DFT results

PBEsol at r²SCAN's lattice predicts that a pair made of a Ge-for-Si substitution and a C-for-N substitution in β-trisilicon tetranitride (charge +1, C1 symmetry) has a bond length C-N (at the defect) of 1.624 Å.
HSE06 at r²SCAN's lattice gives a pair made of a N-for-O substitution and a C-for-Si substitution in α-quartz silicon(IV) oxide (charge -1, C1 symmetry) (remark: the structure may be metastable in r2SCAN) a bond length C-N (at the defect) of 1.328 Å.